PBEsol gives trigonal AuCuSn2 (No. 164) (ε = +3% along [1-100], all other strain components zero) an average nearest-neighbor distance of 2.685 angstrom, a d_min(Cu–first shell) of 2.617 angstrom and a longest Cu–X distance (X = first-shell neighbor) of 2.764 angstrom.
EAM (force field) gives hexagonal Zr5CuPb3 (No. 193) (biaxially strained by +0.5% in the (0001) plane) (remark: doubtful: it relaxed to a cell whose proportions differ from the given one's by over 8%) a cell volume per atom of 26.4 Å^3/atom.
PBE gives monoclinic SiGeN2O (No. 9) (-1% uniaxial deformation along [100]) (remark: doubtful) a direction-averaged hole mass mh (harmonic mean) of 8.001 mₑ.
PBEsol+D3(BJ) predicts that monoclinic BaLaBiI8 (No. 5) has a calculated minimum vertical band gap of 1.187 eV.
LDA predicts that rhombohedral ZrSSe (No. 160) (remark: doubtful) has a DOS near EF (about ±0.2 eV) of 0.218 states/eV per atom.
revPBE gives orthorhombic Fe3Co2Ni (No. 65) (remark: doubtful: it includes the strain energy of another functional's geometry) a formation energy from the elements of 0.01 eV atom⁻¹.
PET-OMat-S (machine-learned potential) gives tetragonal In6AsSb5 (No. 115) a c44 of 25.01 GPa, a Poisson's ratio (Hill) of 0.303, a Vickers hardness (empirical model) of 2.739 GPa, an aggregate compressional wave velocity VP of 3.455 km/s, a transverse wave speed cT in a polycrystalline solid of 1.837 km/s and a Debye temperature from elastic constants of 186.2 K.
PBEsol predicts that SrCu2Ge2 (I4/mmm) (on the lattice of LaCu2Ge2) has a DOS near EF (about ±0.2 eV) of 0.308 states/eV per atom, a Drude ħω_p (rms average over x, y and z) of 5.912 eV, an ωp (basal plane) of 5.378 eV, a ħω_p,c of 6.857 eV, a product of resistivity and electron mean free path, averaged over directions of 12.54 10⁻¹⁶ Ω m² and a basal-plane resistivity scaling figure of merit (ρ0λ) of 14.41 10⁻¹⁶ Ω m².